DFT results

Q: What does HSE06 ΔSCF on r²SCAN geometries give for a substitutional chlorine impurity at the sulfur site next to a sulfur vacancy defect in 2H-WS2 (2H polytype, at the measured lattice, charge +1, atom: S with 3 W at 2.39 to 2.41 Å, 3.1 Å from the defect) (remark: such values missed their lab check, which had only other elements)?
A: The change in sulfur 2p binding energy from its perfect-crystal value is 0.55 eV.

Task: estimate the B2GP-PLYP-D3(BJ)//ωB97X-D3(BJ) result for the gas-phase ion-pair formation e⁻ + BBr3(SMe2) → BBr2(SMe2)⁺ + Br⁻ + e⁻ (remark: not checked against measurements).
Answer: 0 K thermochemical threshold energy 6.28 eV